In the lab, unstrained VO2 (monoclinic) shows a band gap of 0.7 eV (semiconducting phase below 68 C).
Task: estimate the revTPSS result for rutile VO2 (P4_2/mnm) (biaxially strained by -2.4% in the (001) plane).
Answer: computed band gap 0.0 eV